Computed values

compound  method  remark  result
Ge–Te–Se glass (43 at.% Ge, 33 at.% Te and 24 at.% Se)  r²SCAN+rVV10  a learned potential made the glass; this method failed its lab check; its conductivities tend to be low  Allen-Feldman thermal conductivity at 600 K 0.160 W/m·K
amorphous Nb57Ti43 oxide  r²SCAN+rVV10  a learned potential made the glass; this method failed its lab check; its conductivities tend to be low  Allen-Feldman thermal conductivity at 600 K 1.06 W/m·K
Hf-Y-O-N glass (cation ratio Hf:Y = 79:21, N/(N+O) = 0.08)  r²SCAN+rVV10  a learned potential made the glass; this method failed its lab check; its conductivities tend to be low  Allen-Feldman thermal conductivity at 100 K 0.430 W/m·K; Allen-Feldman thermal conductivity at 150 K 0.589 W/m·K; Allen-Feldman thermal conductivity at 200 K 0.708 W/m·K; Allen-Feldman thermal conductivity at 250 K 0.793 W/m·K; Allen-Feldman thermal conductivity at 400 K 0.926 W/m·K; Allen-Feldman thermal conductivity at 500 K 0.967 W/m·K
Si–Te glass (11 at.% Si and 89 at.% Te)  r²SCAN+rVV10  a learned potential made the glass; this method failed its lab check; its conductivities tend to be low  Allen-Feldman thermal conductivity at 600 K 0.129 W/m·K
Ge–Te–Se glass (21 at.% Ge, 11 at.% Te and 68 at.% Se)  r²SCAN+rVV10  a learned potential made the glass; this method failed its lab check; its conductivities tend to be low  Allen-Feldman thermal conductivity at 100 K 0.123 W/m·K; Allen-Feldman thermal conductivity at 150 K 0.129 W/m·K; Allen-Feldman thermal conductivity at 200 K 0.132 W/m·K; Allen-Feldman thermal conductivity at 250 K 0.134 W/m·K; Allen-Feldman thermal conductivity at 400 K 0.136 W/m·K; Allen-Feldman thermal conductivity at 500 K 0.136 W/m·K
amorphous Si61Ca39 oxynitride with 45% N  r²SCAN+rVV10  a learned potential made the glass; this method failed its lab check; its conductivities tend to be low  Allen-Feldman thermal conductivity at 600 K 1.11 W/m·K
LaHfAlOx glass (La:Hf:Al = 59:29:12)  r²SCAN+rVV10  a learned potential made the glass; this method failed its lab check; its conductivities tend to be low  Allen-Feldman thermal conductivity at 600 K 0.836 W/m·K
amorphous Si65Mg35 oxynitride with 56% N  r²SCAN+rVV10  a learned potential made the glass; this method failed its lab check; its conductivities tend to be low  Allen-Feldman thermal conductivity at 600 K 1.52 W/m·K
Sn–As–Te glass (15 at.% Sn, 50 at.% As and 35 at.% Te)  r²SCAN+rVV10  a learned potential made the glass; this method failed its lab check; its conductivities tend to be low  Allen-Feldman thermal conductivity at 100 K 0.145 W/m·K; Allen-Feldman thermal conductivity at 150 K 0.151 W/m·K; Allen-Feldman thermal conductivity at 200 K 0.153 W/m·K; Allen-Feldman thermal conductivity at 250 K 0.154 W/m·K; Allen-Feldman thermal conductivity at 400 K 0.156 W/m·K; Allen-Feldman thermal conductivity at 500 K 0.156 W/m·K
GaMgInSnOx glass (Ga:Mg:In:Sn = 37:29:28:6)  r²SCAN+rVV10  a learned potential made the glass; this method failed its lab check; its conductivities tend to be low  Allen-Feldman thermal conductivity at 100 K 0.441 W/m·K; Allen-Feldman thermal conductivity at 150 K 0.602 W/m·K; Allen-Feldman thermal conductivity at 200 K 0.714 W/m·K; Allen-Feldman thermal conductivity at 250 K 0.791 W/m·K; Allen-Feldman thermal conductivity at 400 K 0.911 W/m·K; Allen-Feldman thermal conductivity at 500 K 0.946 W/m·K
Sn–Ge–Si–S glass (9 at.% Sn, 50 at.% Ge, 11 at.% Si and 30 at.% S)  r²SCAN+rVV10  a learned potential made the glass; this method failed its lab check; its conductivities tend to be low  Allen-Feldman thermal conductivity at 600 K 0.276 W/m·K
aluminum hafnium silicon oxide glass (Hf/(Al+Hf+Si) = 0.15, Si/(Al+Hf+Si) = 0.09)  r²SCAN+rVV10  a learned potential made the glass; this method failed its lab check; its conductivities tend to be low  Allen-Feldman thermal conductivity at 100 K 0.428 W/m·K; Allen-Feldman thermal conductivity at 150 K 0.679 W/m·K; Allen-Feldman thermal conductivity at 200 K 0.879 W/m·K; Allen-Feldman thermal conductivity at 250 K 1.03 W/m·K; Allen-Feldman thermal conductivity at 400 K 1.29 W/m·K; Allen-Feldman thermal conductivity at 500 K 1.37 W/m·K
BiTiOx glass (Bi:Ti = 50:50)  r²SCAN+rVV10  a learned potential made the glass; this method failed its lab check; its conductivities tend to be low  Allen-Feldman thermal conductivity at 600 K 0.842 W/m·K
ZrLaSiAlOx glass (Zr:La:Si:Al = 36:26:26:12)  r²SCAN+rVV10  a learned potential made the glass; this method failed its lab check; its conductivities tend to be low  Allen-Feldman thermal conductivity at 600 K 0.906 W/m·K
Sn-In-Ga-O glass (cation ratio Sn:In:Ga = 71:20:9)  r²SCAN+rVV10  a learned potential made the glass; this method failed its lab check; its conductivities tend to be low  Allen-Feldman thermal conductivity at 600 K 0.942 W/m·K
zirconium silicon tellurium oxide glass (Zr/(Zr+Si+Te) = 0.21, Si/(Zr+Si+Te) = 0.1)  r²SCAN+rVV10  a learned potential made the glass; this method failed its lab check; its conductivities tend to be low  Allen-Feldman thermal conductivity at 100 K 0.295 W/m·K; Allen-Feldman thermal conductivity at 150 K 0.384 W/m·K; Allen-Feldman thermal conductivity at 200 K 0.446 W/m·K; Allen-Feldman thermal conductivity at 250 K 0.491 W/m·K; Allen-Feldman thermal conductivity at 400 K 0.563 W/m·K; Allen-Feldman thermal conductivity at 500 K 0.587 W/m·K